Hf2TaSi2, (100) film, about 14 Å thick (on the ordered crystal's own axes), with Nb for the outermost Hf
functional: r2SCAN
work function Φ: 4.3 eV

Mg4La2PtAg (space group Amm2), (110) facet, 3.9 Å film
functional: r2SCAN
work function Φ: 2.9 eV